Simulation summary

Crystal, System, Theory, Remark, Formation energy [eV]
zhangpeishanite (BaFCl), "V_Cl^{0} defect, supercell size: 24 atoms, reference: pure elements", r²SCAN, -, 4.92
lithium fluoride (LiF), "V_Li^{0} defect, 54-atom simulation cell, Li-rich chemical potentials", GGA-PBEsol, doubtful: it includes the strain energy of another functional's geometry, 6.92